Formula	Symmetry	Theory	Result
Sr₃Re₂O₇	I4/mmm	r²SCAN+rVV10	ρ_calc 7.76 g cm⁻³; energy above the convex hull of competing phases 52 meV per atom; atomisation energy per atom 5.98 eV atom⁻¹
Fe₃Co₄S	Im3̄m	PBE	ΔE_f 0.09 eV atom⁻¹